Mo2Se3S (P-6m2), holes by r2SCAN + SOC (remark: The undoped crystal's own electrons and holes change the coefficient by 10 μV/K or more up to 10¹⁹ per cm³ at 600 K and up to 10¹⁹ at 900 K, and the second set's often at heavier doping and lower temperature too. Those values, of which some even have their sign reversed, hang on the gap, and on giving electrons and holes the same relaxation time. r2SCAN usually makes a gap too narrow) → highest power factor over relaxation time (300 K) 5.9 ×10¹⁰ W/(m K² s), highest power factor over relaxation time (600 K) 20 ×10¹⁰ W/(m K² s), highest power factor over relaxation time (900 K) 37 ×10¹⁰ W/(m K² s)